Calculated properties

Within hybrid DFT (HSE06), a K_Ga center in wurtzite gallium(III) nitride (charge 0, spin 1, about Cs symmetry, nucleus: K with 5 N at 2.35 to 3.05 Å, part of the defect, 2.35 Å from the atom with the most spin) (remark: the sign means little, as η is near 1) is found to have an e²qQ/h of ³⁹K of 4.80 MHz and a η of 0.98.
A P_i center in tantalum disilicide (TaSi2) (P6222, No. 180) (most stable site, P next to 4 Si and 4 Ta) was studied in DFT (r2SCAN), where its lowest of the three local vibrational mode energies of P (host atoms fixed) equals 42 meV, its P LVM energy (middle of 3 modes, fixed host) equals 47 meV and its highest vibrational mode energy ħω of P (host atoms fixed) equals 49 meV.
A Ga atom (with a share of the trapped electrons; neighbours O at 1.86, 1.90 and 1.93 Å; nearest metal Ga at 2.39 Å; 2.55 Å from the defect) at interstitial H (charge -1; as a hydroxyl; nearest metals Ga at 2.3 Å, Ga at 2.5 Å, Ga at 2.6 Å, Zn at 2.6 Å and In at 2.6 Å) in a-InGaZnO (In:Ga:Zn = 2:1:2) was studied in DFT (r2SCAN) (remark: not checked against measurements; a learned potential made the glass; metals trap two of the electrons, and in HSE06 such forms are almost never as stable as charge +1; includes a lasting rearrangement of the glass; without the cell's charged background, about 0.2 eV higher per unit of positive charge; with the core hole its sign may differ), where its Ga 1s binding energy shift without final-state effects, relative to the Ga average in the defect-free film equals 0.23 eV and its defect-induced initial-state shift in the Ga 1s binding energy of the same atom equals 0.12 eV.
A C atom (in CH2; bonded to 2 H, and to 2 Al of the surface) of the adsorbed product of the step Me* → CH2* + H* (earlier: Me is adsorbed alone) on clean (111) surface of aluminum (coverage 0.91 per nm²) was studied in RPBE ΔSCF on r2SCAN+rVV10 geometries (remark: its lab check passed, but had no case like this; the product may have lower forms), where its E_B(C 1s) (E_F = 0, calibrated to one experimental line) equals 282.57 eV.
Within r2SCAN with HSE06 band edges, a N_O center in antiferroelectric PZO (on the 4f site with 2 Zr neighbours at a mean 2.05 Å) (remark: such peaks were too low in GaN; this method missed its lab check on levels) is found to have an emission maximum assuming radiative electron capture by a center of charge 0 of 2.06 eV.
Within r2SCAN+rVV10//rev-vdW-DF2, atomic I adsorbed on Ir(111) precovered with 5.8 I per nm² (1.03 nm² cell) (remark: the same calculation in rev-vdW-DF2 missed its lab check on clean surfaces) is found to have an adsorption energy, with more negative values meaning stronger binding of -2.50 eV and a coverage-induced change in adsorption energy from the clean surface (positive if weaker) of 0.85 eV.
Within r2SCAN+rVV10, a surface O atom (bonded to 2 Hf, and to O of the adsorbate; level with the adsorbate-free surface's top heavy atom) beside adsorbed atomic O on fluorinated monoclinic HfO2(001) surface with 7.6 bridging F atoms per nm² (coverage 0.95 per nm²) (remark: one of several forms of this termination; the surface is metastable, as it has a lower form) is found to have an O-Hf bond length (min) of 2.03 Å, a length of the longest oxygen–hafnium bond of 2.25 Å and a bond distance r(O–O) to the adsorbate of 1.49 Å.
the reaction Rh(acac)(cod)* → Rh(CH3C(O)CHC(CH2)O)(cod)* + H* on Rh(211) precovered with 11.2 H per nm² (1.78 nm² cell, acac: acetylacetonate, cod: 1,5-cyclooctadiene) was studied in r2SCAN+rVV10//rev-vdW-DF2 (remark: the same calculation in rev-vdW-DF2 missed its lab check on clean surfaces' barriers; any barrier to entering the layer is left out; the slab's lower magnetic state isn't used), where its E_TS − E(gas-phase reactant) equals -2.47 eV.
Within DFT (r2SCAN), 3.12 cat.% Sr-doped tetragonal ZrO2 (P42/nmc) with 1.56% compensating plus 3.12% uncompensated vacancies on the O sites (stress-free, one quasi-random Zr31SrO61 cell) (remark: not checked against measurements; the tetragonal cell has distorted in this method) is found to have a pseudocubic short-axis length of 5.114 Å, a length of the middle pseudocubic axis of 5.124 Å and a max(a_pc, b_pc, c_pc) of 5.208 Å.
Within LAK on r2SCAN geometries, an In atom (bonded to 6 O; 2.71 Å from the defect) at interstitial H (charge +1; as a hydroxyl; nearest metals In at 2.7 Å, In at 2.8 Å, In at 3.0 Å, Ga at 3.2 Å and Ga at 3.3 Å) in InGaZnO4 (amorphous, low density, 5.53 g/cm³) (remark: such values missed their lab check, which had only other elements; a learned potential made the glass; includes a lasting rearrangement of the glass; the sign means little, as η is near 1) is found to have an indium-115 quadrupolar coupling C_Q of -199 MHz.
Within DD-r2SCAN, a Cu_Al center in alpha-aluminum oxide (R-3c, No. 167) (net spin 2 μB at charge 0 and 1 μB at charge -1) (remark: such values missed their lab check) is found to have a free-to-bound emission linewidth at 0 K (electron capture in charge state 0) of 0.75 eV and an emission FWHM at 0 K for hole capture in charge state -1 of 0.70 eV.
Within transition-state theory on r2SCAN+rVV10, one H2O molecule in borosilicate glass with an atomic ratio B:Si = 4:15 (modeled as Si30B8O72) (at one cell's bottleneck, in a ring of 6 Si, 4 B and 10 O atoms, centred 1.55 Å from the nearest atom of the undisturbed glass, closest contact H to O 1.86 Å) (remark: not checked against measurements; the glass is a bond-switching model; a lower path may be missing; uncertain by an order of magnitude or more; a real film may be far more permeable) is found to have a log10 P at 200 °C for that cell (dilute-gas permeability P in mol/(m·s·Pa)) of -16.8, a log10 P at 400 °C for that cell (dilute-gas permeability P in mol/(m·s·Pa)) of -16.2 and a log10 P at 900 °C for that cell (dilute-gas permeability P in mol/(m·s·Pa)) of -15.4.
Within r2SCAN+rVV10, the reaction F* + H* → HF(g) (recombinative desorption) at the two atoms of one dimer (Ge-F and Sn-H) on otherwise hydrogen-covered germanium (001)-(2×1) surface (2.56 nm² cell) is found to have a transition-state interatomic distance of the F–H bond made in the reaction of 1.29 Å, a TS bond length of the Sn–H bond that is cleaved of 1.97 Å, a TS bond length of the Ge–F bond that is cleaved of 1.98 Å and a lower bound on the TS imaginary frequency of 1118 1/cm.
Si2H6* → SiH3SiH2* + H* on the Ni-terminated (100) surface of δ-Ni2Si (b < a < c setting) with 2.9 CH2CHCH2/nm² preadsorbed (1.05 nm² cell) was studied in RPBE//rev-vdW-DF2 (remark: the layer rearranges into a higher form than its reference, and a lower one may exist), where its E_TS − E(gas-phase reactant) equals -0.53 eV and its TS energy shift, covered minus clean surface, gas-referenced equals 1.50 eV.
N_i-Ti_Si in 4H-silicon carbide (in its lowest form at each charge) was studied in DD-r2SCAN (remark: the spin is unsure; not checked against measurements), where its relaxation volume at charge +1, Fermi level at the top of the valence band equals 13.7 Å3, its Ω_rel for q = +1 with E_F at the conduction-band minimum equals 14.2 Å3, its rate of change of the formation energy with equibiaxial tensile strain in (001), charge +1, Fermi level at the top of the valence band equals -240 meV/%, its strain derivative of the defect formation energy for uniaxial stress along [100] (tensile strain positive), charge state +1, E_F at the VBM, minimum over defect orientations equals -103 meV/% and its strain coefficient of the formation energy (tension positive) for uniaxial loading along [100] with free lateral relaxation, most positive over orientations, charge +1, Fermi level at E_V equals -82 meV/%.
gaseous CClBr (name: bromochloromethylene) was studied in binary-encounter-Bethe (BEB) theory on G0W0 levels//ωB97X-D3(BJ) (remark: not checked against measurements), where its electron-impact TICS at 70 eV equals 9.42 Å², its electron-impact TICS at 100 eV equals 8.96 Å², its electron-impact TICS at 200 eV equals 6.85 Å², its electron-impact TICS at 500 eV equals 3.90 Å² and its electron-impact TICS at 1000 eV equals 2.33 Å².
Within r2SCAN with semicore states, a Ga atom (bonded to 4 O at 1.84 to 1.90 Å) (the higher in coupling of 2 such) in a-Ga2O3 (defect-free, quenched sample 7) (remark: such values missed their lab check; a learned potential made the glass) is found to have a ⁷¹Ga quadrupolar coupling constant C_Q of 14.5 MHz.
Within r2SCAN+rVV10, the band of the Hf-O stretch of OH bonded to Hf and In (mixed with the In-O stretch of OH bonded to Hf and In; one mode per cell) at the reacting site after the step O-H* + HfCl4 → O-HfCl3* + HCl on hydroxylated bixbyite In2O3(111), with 3.4 bridging OH per nm² (1.8 nm² cell) (remark: the product may have lower forms) is found to have a mean internuclear distance r of the bonds taking part in the stretch of 2.129 Å, a longitudinal Cartesian force constant between the bonded atoms of 6.9 eV/Å² and a fraction of the band's vibrational character from the assigned motion of 48 %.
Within PBE0-D3(BJ)//ωB97X-D3(BJ), the gas-phase dissociative ionization e⁻ + LaEt2(OH) → LaEt(OH)⁺ (rearranged) + C2H5 + 2 e⁻ (remark: not checked against measurements) is found to have a thermodynamic threshold energy at 0 K of 7.22 eV.
the SiH3Cl* → SiH2Cl* + H* step on RhSi(011) with Si termination, MnP prototype, axes b < a < c, and 15.2 F per nm² preadsorbed (1.58 nm² cell) was studied in harmonic transition-state theory on rev-vdW-DF2 (remark: this method missed its lab check on clean surfaces' barriers; the layer has a lower arrangement that the search missed; the surface itself rearranges; counts from the reactant's rearranged layer; the top may be too high, as its layer is in a higher form than the reactant's; may include a further rebuilding of the surface; the layer is metastable; a lower path, on which other bonds change too, may exist; only an estimate, as no saddle converged; may be too fast, as any rise to the separated fragments isn't counted; a reactant or product has no intact minimum), where its base-10 logarithm of the reaction probability per incident gas molecule at 300 °C, if not blocked by the layer equals -19.1.
Within PBEsol ΔSCF on r2SCAN+rVV10 geometries, a Cl atom (in Cl3Ti; bonded to Ti, and to Mg of the surface) of the adsorbed product of the step TiCl4 → TiCl3* + Cl* on clean (100)-oriented MgO surface (coverage 0.71 per nm²) (remark: its lab check passed, but had no case like this; the product may have lower forms) is found to have a BE(Cl 2p3/2) relative to E_vac of the surface prior to adsorption (single-line experimental calibration) of 202.57 eV.
Within B3LYP-D4/C-PCM, the second activated complex formed when an aqueous OH⁻ ion cleaves the silicon–oxygen bond of the SiO2 model compound SiF3-OSiH3 (no further explicit waters, etchant at 1 mol/L, associative path; at this point: Si-O breaks and H transfer) is found to have a silicon–oxygen separation along the bond to the leaving group of 2.558 Å and an unsigned wavenumber of the imaginary mode of 206 1/cm.
monoclinic (P21/c) Hf0.5Zr0.5O2 with Tm on 6.25% of the cation sites and compensating vacancies on 1.56% of the O sites (stress-free, one quasi-random Hf15Zr15Tm2O63 cell) was studied in hybrid DFT (HSE06) (remark: not checked against measurements; 4f levels left out), where its theoretical E_g (counting any defect levels) equals 5.3 eV.
Within r2SCAN molecular dynamics, a recoiling F atom in AlF3 (α-AlF3 structure, bonded to 2 Al, 176-atom cell at 0 K, kicked about 3° off the line of one of its bonds, towards that neighbour, 3° from pointing at a bonded neighbour, 124° from the c axis, on a line that passes 0.1 Å from the Al atom 1.8 Å ahead, one trajectory after a recoil of 56.3 eV) (remark: the pseudopotentials are a few % off in the closest collision) is found to have an excess potential energy over the defect-free crystal at t = 342.76 fs of 15.40 eV.
A C atom (in a molecule with no bond to the surface; bonded to H, 2 C and Ru; C-C 1.43 to 1.52 Å, C-Ru 2.18 Å; one of 4 alike) of intact adsorbed (benzene)(1,3-cyclohexadiene)ruthenium on a-SiO2 functionalized with OH at 4.1 groups/nm² (coverage 0.69 per nm²) was studied in PBEsol ΔSCF on r2SCAN+rVV10 geometries (remark: not checked against measurements; one small patch, and a learned potential made the glass; the surface is metastable, as it has a lower form), where its core-level C 1s binding-energy shift (relative to C bonded to H, 2 C and Ru in gaseous Ru(C6H6)(chd), a mean over 4 such atoms) equals -0.14 eV.
Within ωB97X-D3(BJ), the gas-phase reaction SiF3CH3 + HF → SiF4 + CH4 is found to have a Si-F bond length in the first product (bond formed by the reaction) of 1.57 Å, a Mayer's bond order for the new silicon-fluorine bond in the first-listed product of 1.20, a partial atomic charge (Hirshfeld) on Si in product 1 of 0.69 e, a H-C distance (new bond, second product) of 1.10 Å and a Mayer bond order of the new H-C bond in the second product of 1.00.
Within RPBE//rev-vdW-DF2, O-precovered Mo(110) (8.0 O per nm²) with adsorbed Mo(CH2CHCHCH2) (1.12 nm² cell) (remark: the same calculation in rev-vdW-DF2 missed its lab check on clean surfaces) is found to have a formation energy referenced to solid Mo and gas-phase CH4 and H2 of 5.76 eV.
one Hf adatom on unsupported monolayer 1H-MoS2 with both S sites of one vertical column occupied by O (at the transition state for passing through) was studied in r2SCAN+rVV10, where its nearest-neighbour Hf–S distance equals 2.58 Å and its deformation energy of the sheet equals 8.27 eV.
Within hybrid DFT (HSE06), V_O-Ti_Hf in zircon-type hafnium orthosilicate (charge +1, spin 1/2, about Cs symmetry, nucleus: O with 1 Si at 1.65 Å, 1 Hf at 2.19 Å and 1 Ti at 2.19 Å, 2.19 Å from the atom with the most spin) is found to have a ¹⁷O A_iso of 5.45 MHz, an anisotropic ¹⁷O hyperfine coupling constant b (A∥ = a + 2b) of -1.33 MHz, a Voronoi spin population of the atom of 0.019 electrons, a s contribution to the site's PAW-sphere spin magnetisation of -0.001 electrons and a p-projected spin magnetization within the atom's PAW sphere of -0.001 electrons.
An N atom (bonded to 4 Ga at 1.93 to 1.97 Å; 3.2 Å from the defect's centre; 6.2 Å into the GaN from the interface at the N face (000-1) of GaN) at an N vacancy (charge +1; 6.2 Å into the GaN from the interface at the N face (000-1) of GaN) in a stack of pseudomorphic Al0.25Ga0.75N layer on a GaN(0001) substrate was studied in PBEsol ΔSCF on HSE06 geometries (remark: atoms' shifts narrowly missed their lab check; one small model of the interface; the alloy is an ordered stand-in), where its E_B(N 1s) − ⟨E_B⟩(N 1s inside defect-free GaN) equals 0.36 eV, its initial-state contribution to the N 1s core-level shift relative to the mean line position inside defect-free GaN equals 0.45 eV and its total N 1s BE shift minus its initial-state part (ref. mean line inside defect-free GaN) equals -0.09 eV.
perovskite SrZrO3 with 1 N and 1 F both substituting for O per 8 formula units (lowest arrangement found, stress-free, space group P1, pseudocubic axes a ≤ b ≤ c, single domain at 0 K and fixed strain) was studied in DFT-LDA (remark: not checked against measurements; the cell is polar, so this may be a frozen ferroelectric's response), where its effective k value along a over ±1 MV/cm equals 32.9, its P(1 MV/cm) − P(0) along a in the stiffer sense equals 2.82 μC/cm2, its energy storage density (ESD) at 1 MV/cm in the stiffer of the ±a directions equals 1.41 J/cm³, its field-induced polarization along a at 1 MV/cm (softer sense) equals 2.82 μC/cm2 and its volumetric energy density on charging to 1 MV cm⁻¹ in the dielectrically softer sense along a equals 1.42 J/cm³.
Ta_Zr-Sc_Zr in m-zirconium dioxide (charge +1, spin 1/2, about C1 symmetry, nucleus: Zr with 7 O at 2.06 to 2.23 Å, 2.2 Å from the atom with the most spin) was studied in hybrid DFT (HSE06) (remark: the isotropic part is numerically unsure by about 3 MHz; the isotropic part lacks core polarization), where its ⁹¹Zr isotropic hyperfine coupling constant equals 10.1 MHz.